With r2SCAN+U, we obtain for CsVP2O7 in P21/c a net magnetic moment μ of 0.2 μB per atom.